Crystal	Space group	Functional	Remark	Calculated smallest direct gap [eV]
tetragonal Sr4Pb3O10	I4/mmm, #139	r²SCAN	doubtful: the gap is so narrow that the bands may be crossed or inverted	0.636